DFT results

Mg2CdZn2Te5 (space group I-4m2) | r2SCAN meta-GGA (remark: without LO-TO splitting) | top zone-centre optical mode: 296 cm-1
B2PSb (space group P-4m2) | MACE-MPA-0 (machine-learned potential) (remark: without LO-TO splitting) | top zone-centre optical mode: 504 cm-1